Simulation summary

- NaBiSSe(100) [Pmn2$_{1}$], 8.4 Å thin film: SevenNet-0 (machine-learned potential) surface energy γ 0.25 J/m^2
- Mo$_{6}$CoIr [Pm$\bar{3}$]: SCAN electronic DOS in a window of about ±0.4 eV centered on the Fermi energy 0.975 states/eV per atom, spin polarization around the Fermi energy -6.77 %, maximum local spin moment 1.820 μ_B